DFT results

crystal & space group & case & theory & remark & result \\
\hline
CaBi$_2$F$_8$ & - & (100) film, thickness ≈ 8 Å, indices referred to the ordered cell, Cl substituted for the outermost F & DFT (LDA) & - & E$_{vac}$ − E$_{CBM}$ 5.21 eV \\
4H(a)-TaSe$_2$ & - & platinum substitutional on tantalum (site 3 of 3), doped with 6.25% platinum & optPBE-vdW & doubtful: the cells may differ in a second way, such as a distortion that only some of them made, so their differences needn't come from the stated change & DOS near E$_F$ (about ±0.4 eV) 0.565 states/eV per atom \\
BaPtIn3 & P4/nmm & - & DFT (r2SCAN) & - & a-axis length 4.859 angstrom; cell length c 11.45 angstrom; crystal density 8.319 g/cm³; average nearest-neighbor distance ⟨d$_{NN}$⟩ 2.943 angstrom; min. internuclear distance 2.659 angstrom \\
Zr$_3$Nb$_2$N$_5$ & C2/m & neutral niobium-on-zirconium antisite defect (site 1 of 2), 30-atom simulation cell, with respect to the elemental phases & DFT-PBEsol & - & E$_{form}$ 1.54 eV \\
MgZn$_2$Te$_3$ & I$\bar{4}$m2 & - & DFT-PBEsol & - & V/N 29.7 Å³ per atom \\
ordered Hg$_{0.5}$Cd$_{0.5}$Se$_{0.5}$Te$_{0.5}$ & R3m & neutral tellurium-on-mercury antisite defect, 28-atom simulation cell, with respect to the elemental phases & PET-OMat-S (machine-learned potential) & - & E$_{form}$ 1.28 eV \\
PbTl2OsO6 & R-3 & Zn substituting for Tl, 1 in 6 & WC & doubtful: it includes the strain energy of another functional's geometry & energy of substitution -0.55 eV \\
Sn4SO2Se3Te2 & Pm & - & rev-vdW-DF2 & - & DOS near E$_F$ (about ±0.4 eV) 0.238 states/eV per atom \\
14H-PbI$_2$ & P3m1 & sheet, 3-layer-thick film & r2SCAN+rVV10 & - & ionization energy 6.49 eV \\
Ca$_2$MgAu$_3$Al$_4$ & C222 & indium substitutional on aluminum (site 1 of 3), substitution level 1/12 & DFT-PBEsol & doubtful: it relaxed to a cell whose proportions differ from the given one's by over 8% & energy of substitution 0.50 eV \\
Sc$_3$Ir$_2$Co (10$\bar{1}$0) & P$\bar{3}$m1 & film thickness 7.7 Å & HISS & - & computed band gap E$_g$ 0.00 eV \\
Rh2NiGa3 & P4/mmm & Al substituting for Ga (14-fold site), 1 in 12 & r2SCAN+rVV10 & - & energy of substitution -0.72 eV \\